compound	symmetry	theory	unit-cell edge length a [Å]	c-axis lattice parameter [Å]
Zr3CN	R3c	r2SCAN meta-GGA	5.701	15.96